Computed values

NbAs (space group #109) / CHGNet 0.3.0 (machine-learned potential) / shear modulus (VRH average) 30.02 GPa / Young's modulus (Voigt–Reuss–Hill average) 84.80 GPa / elastic constant C11 218.5 GPa / elastic constant C12 176.9 GPa / elastic constant C13 136.9 GPa / elastic constant C33 163.9 GPa
LaLuAl2O6 (space group P4/mmm) / SevenNet-l3i5+D3(BJ) (machine-learned potential) / shear modulus (VRH average) 115.8 GPa / Young's modulus (Voigt–Reuss–Hill average) 292.7 GPa / elastic constant C11 327.4 GPa / elastic constant C12 157.3 GPa / elastic constant C13 138.4 GPa / elastic constant C33 335.0 GPa